Calculated properties

Task: estimate the DD-r2SCANH result for Be3CdS4 [P-43m] (on the lattice of Be3ZnS4).
Answer: theoretical minimum direct band gap 4.492 eV

Q: What does DFT (PBEsol) give for GaAlPAs [P3m1] (-1.5% biaxial strain in the (0001) plane)?
A: The theoretical minimum direct band gap is 1.211 eV.

Q: What does HSE12 give for Bi2Al2Ca [P6_3/mmc]?
A: The theoretical minimum direct band gap is 0.286 eV.

Task: estimate the GW (G0W0 from r2SCAN) result for C5H5Br2N [Pca2_1] (at 3 GPa).
Answer: theoretical minimum direct band gap 4.708 eV

Q: What does hybrid DFT (HSE06) give for Zn3PbSe3Te [Pmm2] (on the lattice of PbCd3Se3Te)?
A: The theoretical minimum direct band gap is 2.130 eV.

Q: What does hybrid DFT (HSE06) give for NbAlO4 [P2_12_12] (+1% biaxial strain in the (100) plane)?
A: The theoretical minimum direct band gap is 4.107 eV.

Task: estimate the r2SCAN-L result for Ga2F3 [C2/m].
Answer: theoretical minimum direct band gap 2.943 eV

Task: estimate the DFT (r2SCAN) result for Pb3Cd3SeTe5 [Cm] (remark: doubtful: the gap is so narrow that the bands may be crossed or inverted).
Answer: theoretical minimum direct band gap 0.419 eV

Task: estimate the DFT (PBEsol) result for Ga4BaO7 [Pmn2_1] (-1% biaxial strain in the (001) plane).
Answer: theoretical minimum direct band gap 2.765 eV

Task: estimate the DD-PBE0 result for AlZn2NaSe4 [I-42m].
Answer: theoretical minimum direct band gap 2.724 eV

Task: estimate the hybrid DFT (HSE06) result for In2Ga3P4Sb [Cm].
Answer: theoretical minimum direct band gap 1.456 eV

Q: What does AM05+SOC give for Al3B3P4As2 [P3m1]?
A: The theoretical minimum direct band gap is 0.656 eV.